At the r²SCAN level, a Ga atom (bonded to 4 O; 3.90 Å from the defect) at an O vacancy holding one H (charge -1; as H on metal; the missing O was bonded to 1 In, 1 Ga and 1 Zn; nearest metals Zn at 1.8 Å, In at 2.4 Å, Ga at 2.8 Å, In at 2.9 Å and Zn at 3.0 Å) in low-density amorphous InGaZnO4 (5.53 g/cm³) (remark: such values missed their lab check; a learned potential made the glass; metals trap two of the electrons, and in HSE06 such forms are almost never as stable as charge +1; includes a lasting rearrangement of the glass) shows a gallium-71 quadrupolar coupling C_Q of -20.1 MHz and an asymmetry parameter of the nuclear quadrupole interaction of 0.74.